| crystal | case | functional | distance between Pd and its nearest neighbor O in the +1 charge state [Å] | displacement of Pd from the lattice site in charge state +1 [Å] | distance between Pd and its nearest neighbor O in the 0 charge state [Å] | displacement of Pd from the lattice site in charge state 0 [Å] | distance between Pd and its nearest neighbor O in the -2 charge state [Å] | displacement of Pd from the lattice site in charge state -2 [Å] |
|---|---|---|---|---|---|---|---|---|
| C-type yttrium sesquioxide | Pd_{Y} defect, 8a site, CN = 6 (O), d_avg = 2.28 Å | HSE06 | 2.07 | 0.00 | 2.11 | 0.00 | 2.39 | 0.00 |